Calculated properties

compound  symmetry  theory  result
Fr3NbF7  Cm, monoclinic  r2SCAN shifted to the HSE06 gap  theoretical absorption onset relative to the band gap 5.18 eV; optical absorption edge at 10 μm⁻¹ (direct transitions only) 7.82 eV; direct absorption coefficient at 589 nm 0.00 per μm; ideal solar cell efficiency η (thickness L = 0.5 μm, direct absorption) 0.9 %
Ni13Ir3  Amm2, orthorhombic  r2SCAN  net magnetization 0.77 T; spin polarization at the Fermi level -56 %
Rb3Y2UTe6  C2/m, monoclinic  r2SCAN+rVV10  m_e* 0.48 m₀
CaPd5Sb2  Immm  r2SCAN  reflectance (λ = 450 nm) 44 %; reflectance (λ = 550 nm) 55 %; reflectance (λ = 633 nm) 57 %; reflectance (λ = 650 nm) 58 %
C4H4Li2O6  P21/c  r2SCAN+rVV10  elastic stiffness C46 12.0 GPa
Ba2LaAl2As4  C2/m, monoclinic  r2SCAN+rVV10  CIELAB lightness L* 63; a* value 0.00; CIE 1976 b* coordinate -4; metric chroma C*_ab 4
Li2PbO3  C2/c, monoclinic  r2SCAN  bulk modulus divided by modulus of rigidity 1.75; v_l 4.82 km/s; transverse sound velocity 2.75 km/s; mean acoustic wave velocity 3.05 km/s; Debye characteristic temperature 413 K; lower limit of lattice thermal conductivity 1.2 W/(m K)
FrVCl3  P6_3/mmc, hexagonal  r2SCAN+U+rVV10  Bader partial charge averaged over Fr sites 0.89 e; Bader partial charge averaged over V sites 1.42 e; Bader partial charge averaged over Cl sites -0.77 e